crystal  space group  case  theory  theoretical energy band gap [eV]
TiCoP  Pnma, #62  -  HSE  0.00
Ba2SrAl2As4(010)  C2/m, #12  6.2-Å-thick slab  HSE12s  0.54